Simulation summary

[r2SCAN] monoclinic Ga₇BN₈ (Cm): energy above hull = 136 meV/atom, cohesive energy = 4.63 eV/atom, density = 5.98 g/cm³
[r2SCAN+rVV10] GdTe (Fm-3m), (100) surface, ending in GdTe over GdTe: tensile surface stress averaged over directions = 1.2 N/m